Simulation summary

CaPtGeSi2 (I4mm), on the lattice of CaNiGeSi2 by r2SCAN (remark: without LO-TO splitting) => maximum zone-center phonon frequency (no LO-TO splitting) 398 cm⁻¹
Ru<sub>2</sub>TiMoSi<sub>4</sub> (Pm) by PBEsol (remark: without LO-TO splitting) => maximum zone-center phonon frequency (no LO-TO splitting) 481 cm⁻¹
CaAu2Sn2 (P21/m) by PET-OMat-S (machine-learned potential) (remark: without LO-TO splitting) => maximum zone-center phonon frequency (no LO-TO splitting) 163 cm⁻¹
ZnGa<sub>2</sub>SiAs<sub>4</sub> (I-42m), +2% biaxial strain parallel to (100), zero out-of-plane strain by r2SCAN (remark: without LO-TO splitting) => maximum zone-center phonon frequency (no LO-TO splitting) 366 cm⁻¹